crystal, symmetry, system, theory, γ_surf [J m⁻²]
Li2PtF6, P42/mnm, "(001) surface, 13.7 Å film", PBEsol, 0.32